At the DFT (PBEsol) level, Sn₃Sr₂BaO₉ in P4/mmm, No. 123 ((001) plane strained biaxially by -1.5%) shows a lattice constant a of 4.023 Å, a c of 12.36 Å, a density ρ of 6.748 g cm⁻³, a nearest-neighbor distance averaged over all atoms of 2.188 Å, a minimum distance from Sn to its nearest neighbors of 2.012 Å and a maximum first-shell bond length around tin of 2.090 Å.

At the DFT (PBE) level, InNi₆As in P4/mmm, No. 123 ((001) plane strained biaxially by -1.5%) shows a lattice constant a of 3.616 Å, a c of 7.432 Å, a density ρ of 9.258 g cm⁻³, a nearest-neighbor distance averaged over all atoms of 2.524 Å, a minimum distance from In to its nearest neighbors of 2.557 Å and a maximum first-shell bond length around indium of 2.674 Å.